transition-state theory on optB88-vdW//r2SCAN+rVV10 run on pristine Ru(0001), (cyclopentadienyl)tris(dimethylamido)hafnium adsorbed on a full inhibitor layer of butanethiol (bound by BuSH → C4H9S* + ½ H2; 5.7 per nm²), in-plane cell area 1.57 nm² (remark: not checked against measurements; with estimated vibrations) finished: log10 of the rate constant of molecular desorption in s⁻¹ (150 °C) = 9.7, log10 of the rate constant of molecular desorption in s⁻¹ (250 °C) = 11.5, log10 of the rate constant of molecular desorption in s⁻¹ (350 °C) = 12.7
vdW-DF2 run on ZrCp(NMe2)3 adsorbed on bare Ti(0001), 0.84 intact molecules per nm² (remark: the same calculation in r2SCAN+rVV10 missed its lab check; at best metastable, as a reacted form is lower in r2SCAN+rVV10) finished: adsorption energy (negative if bound) = -1.58 eV
harmonic transition-state theory on r2SCAN+rVV10//rev-vdW-DF2 run on COOH* → COH* + O* on Pt(111) (remark: the same calculation in rev-vdW-DF2 missed its lab check on barriers) finished: log10 of the forward rate constant in s⁻¹ (200 °C) = -10.4, log10 of the forward rate constant in s⁻¹ (300 °C) = -6.3, log10 of the forward rate constant in s⁻¹ (400 °C) = -3.5, log10 of the backward rate constant in s⁻¹ (300 °C, per site at unit coverages) = -2.7
r2SCAN+rVV10 run on vacuum-separated ZrO2 (110) slab containing 8 cation planes and constructed from the non-centrosymmetric orthorhombic structure (space group Pca2_1), polar axis: c, adsorbate: O as peroxide, atoms added per face per cell: 3, cell area: 37 Å² (remark: not checked against measurements) finished: surface stress along the cell's 5.08 Å edge (positive if tensile) = -3.47 N/m, surface stress perpendicular to the cell's 5.08 Å edge (positive if tensile) = -1.23 N/m, magnitude of the shear surface stress along the cell's 5.08 Å edge = 0.01 N/m
RPBE ΔSCF on r2SCAN+rVV10 geometries run on bare W(110), surface W atom (bonded to 10 W, and to B of the adsorbate; level with the adsorbate-free surface's top heavy atom; one of 3 alike) beside reacted BCl3 (split into BCl (on W) and 2 × Cl (on W)), coverage 0.88 per nm² (remark: its lab check passed, but had no case like this; other products may be lower) finished: core-level W 4f7/2 binding energy (from the Fermi level, calibrated to one measured line) = 31.04 eV, core-level W 4f7/2 binding-energy shift (relative to the substrate's own line) = -0.35 eV
HSE06 ΔSCF on r2SCAN+rVV10 geometries run on non-crystalline Al2O3 carrying 7.2 OH per nm² of surface, C atom (bonded to N and 3 C) of intact adsorbed tBuNH2, θ = 0.90 nm⁻² (remark: one small patch, and a learned potential made the glass; the surface is metastable, as it has a lower form) finished: core-level C 1s binding energy (from the vacuum level of the adsorbate-free surface, calibrated to one measured line) = 292.13 eV
r²SCAN run on a-InGaZnO (In:Ga:Zn = 3:1:1), O atom (bonded to 2 In, 1 Ga and 1 Zn; 3.76 Å from the defect) at an O vacancy holding one H (charge +1; as H on metal; the missing O was bonded to 2 In, 1 Ga and 1 Zn; nearest metals Ga at 1.9 Å, In at 2.4 Å, In at 2.5 Å, Zn at 2.6 Å and In at 3.4 Å) (remark: such values missed their lab check; a learned potential made the glass) finished: quadrupole coupling C_Q of ¹⁷O = 2.46 MHz, field-gradient asymmetry η = 0.46
LAK + Landauer transport run on substitutional S on the Ni site at the Σ7(321)[-111] symmetric tilt grain boundary in CsCl-type NiAl, 3.26 at/nm² of solute (remark: the same calculation in r2SCAN missed its lab check on pure metals' clean boundaries; the solute changed the boundary's structure; may not be converged) finished: specific resistance added to the clean boundary's = 0.765 fΩ m², specific resistance = 1.56 fΩ m², mean electron reflection probability = 61.9 %, Landauer conductance per area = 0.3978 ×10¹⁵ S/m²